Computed values

Q: What does DFT-r2SCAN give for LiMg2In3 [Cmmm]?
A: The reflection dip wavelength λ_dip is 650 nm and the minimum reflectance of the dip is 65 %.

Task: estimate the r²SCAN+rVV10 result for orthorhombic Sr4Rh [Cmce].
Answer: hyperbolic spectral bandwidth Δ(ħω) 0.00 eV and mean interband ε″ (800–2500 nm) 28

Task: estimate the DFT-r2SCAN result for monoclinic Na2Ca2WO6 [C2/m].
Answer: E_form -2.62 eV atom⁻¹

Task: estimate the DFT-r2SCAN result for Mg8Au2In [C2/m].
Answer: N_5d(EF) of Au in states/(eV·Au atom) 0.030, N_5s(EF) of In in states/(eV·In atom) 0.072 and N_5p(EF) of In in states/(eV·In atom) 0.65

Task: estimate the DFT-r2SCAN result for tetragonal Ag8Au [I4/mmm] (remark: metallic, and in good metals electrons carry most of the heat).
Answer: K/G 3.66, vl 3.63 km s⁻¹, transverse acoustic velocity 1.62 km s⁻¹, average speed of sound 1.83 km s⁻¹, Debye temperature 211 K and minimum lattice thermal conductivity 0.57 W/mK

Task: estimate the DFT-r2SCAN result for tetragonal YRh2In [P4/mmm].
Answer: absolute value of eQV_zz/h at the indium nucleus 82.0 MHz and highest nuclear quadrupole resonance frequency of indium 13.7 MHz

Q: What does r²SCAN+rVV10 give for orthorhombic Sr2Pd2Bi [Immm]?
A: The absolute value of eQV_zz/h at the palladium nucleus is 214 MHz, the highest nuclear quadrupole resonance frequency of palladium is 62.9 MHz, the Bi-site Vzz is -36.5 ×10²¹ V/m², the ηQ(Bi) is 0.00, the absolute value of eQV_zz/h at the bismuth nucleus is 372 MHz and the highest nuclear quadrupole resonance frequency of bismuth is 62.0 MHz.

Q: What does DFT-HSE06 give for rhombohedral La2MgNiO6 [R-3]?
A: The calculated band gap is 2.67 eV.